First-principles data

r2SCAN meta-GGA run on LaYB12 [P4/mmm] finished: elastic constant (C11) = 489 GPa, elastic constant (C12) = 25.9 GPa, elastic constant (C13) = 25.4 GPa, elastic constant (C33) = 489 GPa, elastic constant (C44) = 64.0 GPa, elastic constant (C66) = 70.2 GPa
r2SCAN meta-GGA run on η-Fe3W3C finished: elastic constant (C11) = 460 GPa, elastic constant (C12) = 151 GPa, elastic constant (C44) = 119 GPa
r2SCAN meta-GGA run on Sc4AsP2S [P2/m] finished: elastic constant (C46) = 16.8 GPa
r2SCAN+rVV10 run on C6H4BO2Br [C2/c] finished: elastic constant (C46) = 0.3 GPa